First-principles data

## amorphous multicomponent oxide with In, Ga and Zn cations in a mole ratio of 5:1:6, Zn atom (bonded to 4 O at 1.92 to 2.02 Å), defect-free, melt-quenched sample 2
LAK on r²SCAN geometries results
remark: such values missed their lab check; a learned potential made the glass
quadrupole coupling C_Q of ⁶⁷Zn: -15.6 MHz